amorphous oxide with a metal composition of In:Ga:Zn = 3:2:1, O atom (bonded to 2 In and 1 Ga; 2.57 Å from the defect) at interstitial H (charge -1; as H on metal; nearest metals Zn at 1.7 Å, In at 2.0 Å, Ga at 3.0 Å, In at 3.3 Å and Zn at 3.4 Å) / LAK on r2SCAN geometries (remark: such values missed their lab check; a learned potential made the glass; usually not the lowest form at this charge; includes a lasting rearrangement of the glass) / oxygen-17 quadrupolar coupling C_Q: 5.11 MHz
MoP [P-6m2], Mo-site Ag / r2SCAN (remark: not checked against measurements) / heat of solution of silver (references: bulk Ag and bulk Mo): 3.33 eV
monoclinic HfO2 [P21/c], N on O's site next to interstitial Li, charge -1, spin 1/2, on the O site with 4 Hf at a mean 2.20 Å, about C1 symmetry, nucleus: Hf with 7 O at 2.11 to 2.26 Å and 1 Li at 2.80 Å, with the most spin / DD-PBE0 on HSE06 geometries (remark: this charge is never the stable one) / spin-up minus spin-down electron count in the atom's Voronoi cell: 0.226 electrons
calcium- and hafnium-codoped wurtzite GaN, with 8.33% and 8.33% of cation sites occupied, respectively, +2% biaxially strained (0001) film, disorder represented by a single Ga40Ca4Hf4N48 SQS, concerted polarization flip through the flat-layered hexagonal structure / r2SCAN (remark: not checked against measurements) / energy barrier for polarization reversal: 350.0 meV per formula unit / energy of the switched state referenced to the as-built state, dopants staying on the same sites: 11.2 meV per formula unit / half of the polarisation reversal 2P_s along the c-axis: 114.9 μC cm⁻²
F-terminated β-Ga2O3(010) (11.6 F/nm²), ligand transfer F* + AlCl(CH3)2 → Cl* + AlF(CH3)2, which hands Cl to a top Ga atom (originally bonded to 3 F and 2 O; already with 2 Cl in place of as many F), 1.37 nm² surface cell / HSE06-D3(BJ)//r2SCAN+rVV10 (remark: not checked against measurements; other bonds change too; the ligand ends on another atom; the surface is metastable, as it has a lower form) / ΔE_rxn from the most strongly bound state found to the separated products: 2.15 eV
bare (110)-oriented tungsten surface, F atom (bonded to 3 W of the surface) of reacted CF2 (split into CF (on W) and F (on W)), areal coverage of 0.88 per square nanometer / r2SCAN+rVV10 (remark: other products may be lower) / distance from F to the nearest surface W atom: 2.11 Å / maximum bond length r_max(F–W_surf): 2.34 Å / vertical distance above the highest heavy atom of the adsorbate-free surface: 1.5 Å
amorphous In-Ga oxide (In:Ga = 3:1), In atom (bonded to 5 O; to 6 O without the defect; 2.58 Å from the defect) at an O vacancy holding one H (charge +1; as H on metal; the missing O was bonded to 3 In and 1 Ga; nearest metals In at 2.0 Å, In at 2.4 Å, Ga at 2.5 Å, In at 2.6 Å and In at 2.8 Å) / r2SCAN (remark: not checked against measurements; a learned potential made the glass; includes a lasting rearrangement of the glass; without the cell's charged background, about 0.2 eV higher per unit of positive charge; with the core hole its sign may differ) / initial-state ΔBE(In 1s) vs. the In mean in the defect-free film: -0.07 eV / ΔEB(In 1s, initial state) with respect to the same site in the defect-free cell: 0.13 eV
rutile GeO2 [P42/mnm], W interstitial migration, path: the lowest for long-range travel along one line, charge +3 / r2SCAN (remark: a rival form or path lies close; the supercell may bias an open shell's anisotropy; not checked against measurements) / lowest eigenvalue of the saddle-point elastic dipole tensor relative to the orientation-averaged ground state (positive for lattice expansion): -24.5 eV / middle eigenvalue of ΔP = P_saddle − ⟨P_ground state⟩, with ⟨ ⟩ the average over orientations (positive for lattice expansion): -13.2 eV / maximum eigenvalue of the elastic dipole difference P_saddle − ⟨Pgs⟩, with ⟨ ⟩ the average over orientations (positive = expansive): 15.4 eV